{"formula": "Rh at the Σ5 (310)[001] symmetric tilt grain boundary in fcc Cu", "case": "substituting on the most compressed Cu site, one solute atom per 0.81 nm²", "xc": "r2SCAN meta-GGA", "remark": "this method missed its lab check", "segregation energy from a substitutional site in bulk Cu (negative if bound) [eV]": 0.31}